## Mg2MnTeO6 [P1], 120° magnetic spiral
HSE06 results
total magnetic moment per atom: 0.0 μB/atom

## W3TaS2Se4Te2 [P3m1], P3m1 chemical order, 0% hetero-pairs
r²SCAN+D3(BJ) results
DOS within ~0.4 eV of EF: 0.290 states/eV per atom